{"formula": "C15 Laves phase TaV2", "case": "+3.6% isotropic strain within the (001) plane", "xc": "PBE", "calculated band gap [eV]": 0.00, "observed": "unstrained TaV2 (C-15, Fd-3m): band gap = 0 eV (a metal, no gap)"}